Simulation summary

HSEsol run on Al14Ga13Ge2As27 (No. 146) finished: atomic volume = 22 Å^3/atom
DFT (r2SCAN) run on In2PbBaGe8N14 (No. 143) finished: atomic volume = 13 Å^3/atom
DFT (r2SCAN) run on TiNb2B6 (P6/mmm) finished: atomic volume = 9 Å^3/atom
DFT (r2SCAN) run on Ta3SnB (Cmcm) finished: atomic volume = 16 Å^3/atom
DFT (r2SCAN) run on Hf6Ba8O19 (No. 123) finished: atomic volume = 16 Å^3/atom
r²SCAN+rVV10 run on Mn2Sr2OF6 (No. 227) finished: atomic volume = 15 Å^3/atom
r²SCAN+rVV10 run on Ag2RbI3 (No. 62) finished: atomic volume = 37 Å^3/atom
r²SCAN+rVV10 run on Al2Te5 (No. 15) finished: atomic volume = 34 Å^3/atom
DFT (r2SCAN) run on YbWO4 (Pbcn) finished: atomic volume = 13 Å^3/atom
r²SCAN+rVV10 run on Ga2Ba6TeO12 (No. 12) finished: atomic volume = 16 Å^3/atom
r²SCAN+rVV10 run on SnMgLi2Se4 (No. 4) finished: atomic volume = 26 Å^3/atom
DFT (r2SCAN) run on Ba3Pd2 (R-3) finished: atomic volume = 36 Å^3/atom